{"formula": "tetragonal Ni2 W1 Zn1", "sg": "P4/mmm", "xc": "r2SCAN", "permittivity at 633 nm (ε1)": -5.6, "permittivity at 633 nm (ε2)": 23}
{"formula": "Hf2CrNi", "sg": "P4/mmm", "xc": "r2SCAN", "permittivity at 633 nm (ε1)": 1.2, "permittivity at 633 nm (ε2)": 18}
{"formula": "orthorhombic Cu1 Ru2 Y6", "sg": "Immm", "xc": "r2SCAN", "permittivity at 633 nm (ε1)": -0.23, "permittivity at 633 nm (ε2)": 22}
{"formula": "hexagonal Ba1 Cu1 Ni1 Si1", "sg": "P63mc", "xc": "r2SCAN", "permittivity at 633 nm (ε1)": -3.6, "permittivity at 633 nm (ε2)": 10}
{"formula": "Pd2Se3", "sg": "R-3c", "xc": "r2SCAN", "permittivity at 633 nm (ε1)": -1.4, "permittivity at 633 nm (ε2)": 21}
{"formula": "orthorhombic Cr1 Hf1 W1", "sg": "Imma", "xc": "r2SCAN", "permittivity at 633 nm (ε1)": 1.9, "permittivity at 633 nm (ε2)": 39}
{"formula": "tetragonal Ge2 Sr1 Zn2", "sg": "P4/nmm", "xc": "r2SCAN", "permittivity at 633 nm (ε1)": 13, "permittivity at 633 nm (ε2)": 17}
{"formula": "rhombohedral C2 K1 Ni1 O6", "sg": "R-3", "xc": "r²SCAN+U", "permittivity at 633 nm (ε1)": 2.2, "permittivity at 633 nm (ε2)": 1.1}
{"formula": "tetragonal Al2 Pr1 Zn2", "sg": "I4/mmm", "xc": "r2SCAN", "permittivity at 633 nm (ε1)": 0.46, "permittivity at 633 nm (ε2)": 24}
{"formula": "monoclinic Ba2 Cu1 Ga1", "sg": "P21/m", "xc": "r2SCAN", "permittivity at 633 nm (ε1)": 0.56, "permittivity at 633 nm (ε2)": 16}
{"formula": "Ca4Cu3Ge", "sg": "Pmm2", "xc": "r2SCAN", "permittivity at 633 nm (ε1)": -4.2, "permittivity at 633 nm (ε2)": 10}
{"formula": "tetragonal Hf4 In5 Mg1", "sg": "P4/mmm", "xc": "r2SCAN", "permittivity at 633 nm (ε1)": 4.4, "permittivity at 633 nm (ε2)": 21}
{"formula": "tetragonal Al1 Se4 Y5", "sg": "I4/m", "xc": "r2SCAN", "permittivity at 633 nm (ε1)": 0.62, "permittivity at 633 nm (ε2)": 8.6}
{"formula": "tetragonal Fe1 Rh1 Ti2", "sg": "P4/mmm", "xc": "r2SCAN", "permittivity at 633 nm (ε1)": -0.45, "permittivity at 633 nm (ε2)": 24}
{"formula": "hexagonal Ir1 Sn1 Zr1", "sg": "P-62m", "xc": "r2SCAN", "permittivity at 633 nm (ε1)": 17, "permittivity at 633 nm (ε2)": 19}
{"formula": "cubic Ge1 Mn1 Mo1 Rh1", "sg": "F-43m", "xc": "r2SCAN", "permittivity at 633 nm (ε1)": 18, "permittivity at 633 nm (ε2)": 28}